Computed values

hydroxylated rutile SnO2(110) at terminal and bridging OH coverages of 4.7 and 4.7 per nm², reaction O-H* + ZnMe2 → O-ZnMe* + CH4 (first ligand exchange), 1.29 nm² cell | transition-state theory on r2SCAN+rVV10 (remark: this method missed its lab check on barriers; sensitive to the slab's thickness) | base-10 logarithm of the per-site rate (s⁻¹, per free site) of barrier crossing from the gas at 1 Torr and 100 °C 3.7 | base-10 logarithm of the per-site rate (s⁻¹, per free site) of barrier crossing from the gas at 1 Torr and 200 °C 3.2 | base-10 logarithm of the per-site rate (s⁻¹, per free site) of barrier crossing from the gas at 1 Torr and 300 °C 2.9 | base-10 logarithm of the per-site rate (s⁻¹, per free site) of barrier crossing from the gas at 1 Torr and 400 °C 2.7 | log10 of the surface reaction rate constant in s⁻¹, starting from the adsorbed state, at 100 °C 8.8 | log10 of the surface reaction rate constant in s⁻¹, starting from the adsorbed state, at 200 °C 9.5
α-cristobalite SiO2(101) with a single-silanol surface concentration of 4.9 × 10¹⁴ cm⁻², reaction O-WF5* + HCOOH → O-WF4(O2CH)* + HF (co-reactant's ligand exchange; following O-H* + WF6 → O-WF5* + HF; the grafted W is bonded to one O of the surface), 1.63 nm² cell | transition-state theory on r2SCAN+rVV10 (remark: this method missed its lab check on barriers; a higher saddle may lie on the way; the products lie above the transition state) | log10 reaction rate (s⁻¹ per free site, from the gas, 1 Torr, 100 °C) -2.7 | log10 reaction rate (s⁻¹ per free site, from the gas, 1 Torr, 200 °C) -2.1 | log10 reaction rate (s⁻¹ per free site, from the gas, 1 Torr, 300 °C) -1.6 | log10 reaction rate (s⁻¹ per free site, from the gas, 1 Torr, 400 °C) -1.2 | base-10 logarithm of the forward reaction rate constant (s⁻¹) from the adsorbed complex at 100 °C -1.9 | base-10 logarithm of the forward reaction rate constant (s⁻¹) from the adsorbed complex at 200 °C 1.0